compound & expt. & method & D(E) averaged from about 0.2 eV below to about 0.2 eV above E_F [states/eV per atom] & ⟨v_F⟩ [10⁵ m/s] & spin polarisation near the Fermi level [%] & largest single-site spin moment (m_max) [μ_B] \\
\hline
B2 CoFe & ordered moment 2.8 μB (for Fe, ordered alloy, approximate, neutron diffraction and magnetization) & GGA-PBE & 0.682 & 4.005 & -53.96 & 2.802 \\